Computed values

| formula | case | theory | remark | result |
|---|---|---|---|---|
| reaction IrCp(CO)2(g) → Ir(s) + 5/2 C2H2(g) + 2 CO(g) | - | CCSD(T) with measured sublimation enthalpies | - | reaction enthalpy at 298 K 5.51 eV |
| the reaction CH3CH2OH* → CH3CHOH* + H* on Ru(0001) precovered with 2.9 tmm per nm² | 1.02 nm² cell, tmm: trimethylenemethane | RPBE//rev-vdW-DF2 | it binds differently on the clean surface | energy of the transition state less that on the clean surface, both relative to the gas 1.88 eV |